{"compound": "orthorhombic CsSc2F7", "space_group": "Cmmm, #65", "method": "GGA-PBEsol", "harmonic average of the effective mass of holes over crystal directions [mₑ]": 2.652, "Voigt–Reuss–Hill shear modulus [GPa]": 41.96, "E_Hill [GPa]": 107.6, "ν (Hill average)": 0.282, "speed of sound (longitudinal, polycrystalline) [km/s]": 5.866, "speed of sound (shear waves, polycrystal) [km/s]": 3.231}
{"compound": "rhombohedral In3Al2PSb4", "space_group": "R3m, #160", "method": "r²SCAN", "lattice parameter a [Å]": 4.438, "lattice parameter c [Å]": 54.26, "ρ [g/cm³]": 4.932, "mean distance to the closest neighbouring atom [Å]": 2.645, "shortest bond length from P to its first coordination sphere [Å]": 2.366, "maximum first-shell P–neighbour separation r_max [Å]": 2.668}
{"compound": "monoclinic Be2Hg2SeS3", "space_group": "Pm, #6", "method": "GGA-PBEsol", "speed of sound (shear waves, polycrystal) [km/s]": 2.197, "elastic Debye temperature θD [K]": 271.0}
{"compound": "monoclinic Ba2PdPtH8", "space_group": "C2/m, #12", "method": "HSE", "CBM effective mass [mₑ]": 0.36}
{"compound": "tetragonal CoPt4Zn", "space_group": "P4/mmm, #123", "method": "GGA-PBEsol", "V/N [Å³ per atom]": 14.0}
{"compound": "γ′-Co4N", "system": "+1.5% biaxial strain in the (111) plane", "method": "AM05", "V/N [Å³ per atom]": 10.0}
{"compound": "trigonal Hg2ZnSSe2", "space_group": "P3m1, #156", "method": "GGA-PBEsol", "bulk elastic modulus [GPa]": 56}
{"compound": "tetragonal Ni5SbTe2", "space_group": "I4/mmm, #139", "method": "rVV10", "DOS near EF (about ±0.2 eV) [states/eV per atom]": 0.773}
{"compound": "cubic GeC7", "space_group": "P-43m, #215", "method": "LDA+SOC", "remark": "doubtful: it includes the strain energy of another functional's geometry", "formation energy from the elements [eV atom⁻¹]": 0.74}
{"compound": "rhombohedral CuAl4Si", "space_group": "R-3m, #166", "method": "DFT-LDA", "remark": "doubtful: it includes the strain energy of another functional's geometry", "formation energy from the elements [eV atom⁻¹]": -0.07}
{"compound": "orthorhombic YHfNO2", "space_group": "I2_12_12_1, #24", "method": "MACE-MPA-0 (machine-learned potential)", "V/N [Å³ per atom]": 13.3}
{"compound": "cubic ZrZnGa", "space_group": "F-43m, #216", "system": "on the lattice of ZrCuGa", "method": "GGA-PBEsol", "dimensionless electron–phonon coupling λel-ph": 0.869, "mean free path le of conduction electrons at 300 K [nm]": 2.427}
{"compound": "cubic YZrAl4", "space_group": "F-43m, #216", "method": "GGA-PBEsol", "V/N [Å³ per atom]": 18.5}
{"compound": "Mg3La", "space_group": "Fm-3m", "method": "GGA-PBEsol", "lattice parameter a [Å]": 7.426, "ρ [g/cm³]": 3.436, "mean distance to the closest neighbouring atom [Å]": 3.215, "experimental value": "a = 7.478 Å (D0_3)"}
{"compound": "Hf2Ti2CN3", "space_group": "P-3m1", "system": "on the lattice of Hf2Zr2CN3", "method": "r²SCAN", "DOS near EF (about ±0.2 eV) [states/eV per atom]": 0.333}
{"compound": "triclinic K6B2AsP3", "space_group": "P1, #1", "method": "r²SCAN", "CBM effective mass [mₑ]": 0.68}
{"compound": "orthorhombic Ga3AlP2Sb2", "space_group": "Cmm2, #35", "method": "SevenNet-0 (machine-learned potential)", "softest optical mode frequency at q = 0 (negative if unstable) [cm⁻¹]": 63.06}
{"compound": "ZrTaRu2", "space_group": "Fm-3m", "method": "r²SCAN", "V/N [Å³ per atom]": 16.4}
{"compound": "orthorhombic HfTaPdSb3", "space_group": "I2_12_12_1, #24", "method": "DFT-LDA", "remark": "doubtful", "energy of mixing ΔE_mix (reference states: Ta2PdSb3 and Hf2PdSb3, both in space group P-4m2) [meV/atom]": 7.566}
{"compound": "monoclinic Be2Si2PAs3", "space_group": "C2, #5", "method": "HSE", "CBM effective mass [mₑ]": 0.35}
{"compound": "monoclinic Pd5Al", "space_group": "C2/m, #12", "method": "GGA-PBEsol", "V/N [Å³ per atom]": 14.4}
{"compound": "rhombohedral RhAl3S6", "space_group": "R-3, #148", "method": "GGA-PBEsol", "harmonic average of the effective mass of holes over crystal directions [mₑ]": 2.501, "Voigt–Reuss–Hill shear modulus [GPa]": 50.73, "E_Hill [GPa]": 126.4, "elastic modulus C11 [GPa]": 166.9, "elastic modulus C12 [GPa]": 47.55}
{"compound": "montroydite (HgO)", "system": "+2% biaxial strain in the (001) plane", "method": "PBEsol+D3(BJ)", "remark": "doubtful: it relaxed to a cell whose proportions differ from the given one's by over 8%", "softest optical mode frequency at q = 0 (negative if unstable) [cm⁻¹]": 49.60}
{"compound": "monoclinic BaKAuF6", "space_group": "C2, #5", "method": "HSE", "remark": "without LO-TO splitting", "highest-frequency Γ mode without LO–TO splitting [cm⁻¹]": 642}